Computed values

HSE06 on r²SCAN geometries predicts that an O atom (bonded to 1 In and 3 Zn; 3.09 Å from the defect) at interstitial H (charge +1; as a hydroxyl; nearest metals Zn at 2.3 Å, In at 2.7 Å, Zn at 2.8 Å, In at 2.9 Å and Zn at 3.0 Å) in amorphous In-Zn oxide (In:Zn = 1:2) (remark: such values missed their lab check; a learned potential made the glass; includes a lasting rearrangement of the glass) has a quadrupole coupling C_Q of ¹⁷O of -2.42 MHz.

LAK on r²SCAN geometries gives an O atom (bonded to 3 In; to 4 In without the defect; 2.75 Å from the defect) at an O vacancy with one H 2.7 Å away (charge -1; as H on metal; the missing O was bonded to 1 In, 1 Ga and 1 Zn; the metals nearest to the vacant site are Ga at 1.6 Å, Zn at 1.7 Å, In at 2.3 Å, Zn at 3.2 Å and Zn at 3.7 Å) in amorphous 5:1:6 indium-gallium-zinc oxide (remark: such values missed their lab check; a learned potential made the glass; it may ionize in a larger cell; metals trap two of the electrons, and in HSE06 such forms are almost never as stable as charge +1) a quadrupole coupling C_Q of ¹⁷O of 4.88 MHz.

HSE06 on r²SCAN geometries predicts that an O atom (bonded to 3 In and 1 Ga; 2.51 Å from the defect) at interstitial H (charge -1; as H on metal; nearest metals Ga at 1.7 Å, In at 2.0 Å, Ga at 2.6 Å, In at 3.6 Å and Ga at 3.7 Å) in indium gallium oxide (amorphous, 3 In per 1 Ga) (remark: such values missed their lab check; a learned potential made the glass; usually not the lowest form at this charge) has a quadrupole coupling C_Q of ¹⁷O of 2.46 MHz.

DFT (r2SCAN) gives an O atom (bonded to 2 In and 2 Ga; to 1 In and 2 Ga without the defect; 3.02 Å from the defect) at an O vacancy (charge +2; the missing O was bonded to 1 In and 2 Ga; nearest metals Ga at 1.9 Å, Ga at 2.3 Å, In at 2.5 Å, In at 3.0 Å and Ga at 3.2 Å) in amorphous In-Ga-Zn oxide (In:Ga:Zn = 2:3:1) (remark: such values missed their lab check; a learned potential made the glass) a quadrupole coupling C_Q of ¹⁷O of -2.47 MHz and a field-gradient asymmetry η of 0.13.

HSE06 on r²SCAN geometries predicts that an O atom (bonded to 1 In, 1 Ga and 1 Zn at 1.86 to 2.07 Å) in amorphous 4:1:1 indium-gallium-zinc oxide (sample 7, generated by quenching, no defect introduced) (remark: such values missed their lab check; a learned potential made the glass) has a quadrupole coupling C_Q of ¹⁷O of 5.10 MHz.

DFT (r2SCAN) gives an O atom (bonded to 1 Ga and 2 Zn at 1.82 to 1.94 Å) in gallium zinc oxide (amorphous, 2 Ga per 1 Zn) (sample 3, generated by quenching, no defect introduced) (remark: such values missed their lab check; a learned potential made the glass) a quadrupole coupling C_Q of ¹⁷O of 4.14 MHz and a field-gradient asymmetry η of 0.85.

DFT (r2SCAN) predicts that an O atom (bonded to 1 In and 2 Ga at 1.82 to 2.10 Å) in indium gallium oxide (amorphous, 1 In per 2 Ga) (sample 7, generated by quenching, no defect introduced) (remark: such values missed their lab check; a learned potential made the glass) has a quadrupole coupling C_Q of ¹⁷O of 7.08 MHz and a field-gradient asymmetry η of 0.35.

HSE06 on r²SCAN geometries predicts that an O atom (bonded to 1 In and 3 Zn; 3.68 Å from the defect) at an O vacancy with one H 2.1 Å away (charge -1; as H on metal; the missing O was bonded to 2 Ga and 1 Zn; the metals nearest to the vacant site are Ga at 1.4 Å, Ga at 1.4 Å, Zn at 2.1 Å, In at 3.1 Å and Zn at 3.1 Å) in amorphous 1:1:2 indium-gallium-zinc oxide (remark: such values missed their lab check; a learned potential made the glass; metals trap two of the electrons, and in HSE06 such forms are almost never as stable as charge +1) has a quadrupole coupling C_Q of ¹⁷O of -3.31 MHz.

DFT (r2SCAN) gives an O atom (bonded to 2 In and 2 Zn; 3.43 Å from the defect) at an O vacancy (charge +2; the missing O was bonded to 1 In, 2 Ga and 1 Zn; nearest metals Zn at 2.4 Å, Ga at 2.5 Å, In at 2.8 Å, Ga at 2.9 Å and Ga at 3.5 Å) in amorphous 3:2:1 indium-gallium-zinc oxide (remark: such values missed their lab check; a learned potential made the glass; the sign means little, as η is near 1) a quadrupole coupling C_Q of ¹⁷O of 2.99 MHz and a field-gradient asymmetry η of 0.90.

HSE06 on r²SCAN geometries predicts that an O atom (bonded to 2 In, 1 Ga and 1 Zn; to 2 In and 1 Ga without the defect; 3.02 Å from the defect) at an O vacancy with one H 3.6 Å away (charge -1; as H on metal; the missing O was bonded to 2 In and 1 Ga; the metals nearest to the vacant site are Zn at 1.5 Å, In at 1.9 Å, Zn at 2.1 Å, Zn at 2.6 Å and Ga at 3.0 Å) in InGaZnO₄ quenched into the amorphous state at 270 K ps⁻¹ (remark: such values missed their lab check; a learned potential made the glass; metals trap two of the electrons, and in HSE06 such forms are almost never as stable as charge +1; includes a lasting rearrangement of the glass) has a quadrupole coupling C_Q of ¹⁷O of -1.86 MHz.

DFT (r2SCAN) gives an O atom (bonded to 3 Ga; 1.65 Å from the defect) at interstitial H (charge +1; as a hydroxyl; nearest metals Ga at 2.3 Å, In at 2.6 Å, Ga at 2.8 Å, Ga at 2.8 Å and Ga at 2.9 Å) in amorphous 1:2:1 indium-gallium-zinc oxide (remark: such values missed their lab check; a learned potential made the glass) a quadrupole coupling C_Q of ¹⁷O of 2.90 MHz and a field-gradient asymmetry η of 0.68.

LAK on r²SCAN geometries predicts that an O atom (bonded to 2 Ga and 2 Zn; 2.74 Å from the defect) at an O vacancy holding two H (charge 0; as two H on metals; the missing O was bonded to 2 Ga and 1 Zn; nearest metals Ga at 1.8 Å, Ga at 2.1 Å, Zn at 2.1 Å, Ga at 3.5 Å and Zn at 3.7 Å) in gallium zinc oxide (amorphous, 1 Ga per 1 Zn) (remark: such values missed their lab check; a learned potential made the glass) has a quadrupole coupling C_Q of ¹⁷O of 2.46 MHz.

DFT (r2SCAN) gives an O atom (bonded to 1 Ga and 3 Zn at 1.86 to 2.16 Å) (the higher in coupling of 2 such) in gallium zinc oxide (amorphous, 1 Ga per 2 Zn) (sample 4, generated by quenching, no defect introduced) (remark: such values missed their lab check; a learned potential made the glass) a quadrupole coupling C_Q of ¹⁷O of 3.20 MHz and a field-gradient asymmetry η of 0.78.

DFT (r2SCAN) gives an O atom (bonded to 4 Zn; 3.25 Å from the defect) at an O vacancy holding one H (charge -1; as H on metal; the missing O was bonded to 4 Zn; nearest metals Zn at 1.6 Å, Zn at 1.8 Å, Zn at 2.1 Å, Zn at 2.3 Å and Zn at 3.1 Å) in gallium zinc oxide (amorphous, 1 Ga per 5 Zn) (remark: such values missed their lab check; a learned potential made the glass; it may ionize in a larger cell; metals trap two of the electrons, and in HSE06 such forms are almost never as stable as charge +1) a quadrupole coupling C_Q of ¹⁷O of 2.32 MHz and a field-gradient asymmetry η of 0.50.

DFT (r2SCAN) predicts that an O atom (bonded to 1 In and 3 Zn; 3.34 Å from the defect) at an O vacancy holding one H (charge +1; as H on metal; the missing O was bonded to 4 Zn; nearest metals Zn at 1.9 Å, Zn at 2.0 Å, Zn at 2.0 Å, Zn at 3.0 Å and Zn at 3.5 Å) in indium zinc oxide (amorphous, 1 In per 3 Zn) (remark: such values missed their lab check; a learned potential made the glass) has a quadrupole coupling C_Q of ¹⁷O of -1.93 MHz and a field-gradient asymmetry η of 0.87.

LAK on r²SCAN geometries predicts that an O atom (bonded to 3 Ga; 3.16 Å from the defect) at interstitial H (charge -1; as H on metal; nearest metals Ga at 1.6 Å, Ga at 1.8 Å, Ga at 2.8 Å, Ga at 2.8 Å and Ga at 3.0 Å) in amorphous Ga2O3 (remark: such values missed their lab check; a learned potential made the glass; usually not the lowest form at this charge; includes a lasting rearrangement of the glass) has a quadrupole coupling C_Q of ¹⁷O of 5.72 MHz.